Computed values

Formula & System & Functional & Remark & Result \\
\hline
α-cristobalite SiO2(101) with 4.9 Si-H per nm² & etch step (*O)3SiH + HF(g) → (*O)2SiHF + *OH (HF breaking the Si-O back bond), cell area 1.63 nm² & transition-state theory on rev-vdW-DF2//r²SCAN+rVV10 & r2SCAN+rVV10 missed its lab check on barriers & base-10 logarithm of the reaction rate in s⁻¹ per unoccupied site, starting from the gaseous reactant at 1 Torr and 25 °C -10.5; base-10 logarithm of the reaction rate in s⁻¹ per unoccupied site, starting from the gaseous reactant at 1 Torr and 250 °C -4.9; base-10 logarithm of the reaction rate in s⁻¹ per unoccupied site, starting from the gaseous reactant at 1 Torr and 600 °C -1.9; log10 k (k in s⁻¹, reaction from the adsorbed state, 25 °C) -5.4; log10 k (k in s⁻¹, reaction from the adsorbed state, 250 °C) 2.0; log10 k (k in s⁻¹, reaction from the adsorbed state, 600 °C) 5.8 \\
Si(100)-(2×1), with one H on each dimer atom & etch step Cl2(g) → Cl (on a further Si) + Cl (on the site's own Si and its neighbour Si), with the surface's Si-Si parted (the first reaction of Cl2 near the Si-H end group's bond of (*Si)2(*SiH)SiH), 1.18 nm² cell & transition-state theory on HSE06-D3(BJ)//r²SCAN+rVV10 & r2SCAN+rVV10 missed its lab check on barriers; another bond may react more easily & log10 of the rate per vacant site in s⁻¹ for barrier crossing from the gas phase, 1 Torr and 25 °C -2.5; log10 of the rate per vacant site in s⁻¹ for barrier crossing from the gas phase, 1 Torr and 250 °C -0.2; log10 of the rate per vacant site in s⁻¹ for barrier crossing from the gas phase, 1 Torr and 600 °C 1.2; log10 of the surface reaction rate constant in s⁻¹ at 25 °C, from the adsorbed state 2.9; log10 of the surface reaction rate constant in s⁻¹ at 250 °C, from the adsorbed state 7.0; log10 of the surface reaction rate constant in s⁻¹ at 600 °C, from the adsorbed state 9.2 \\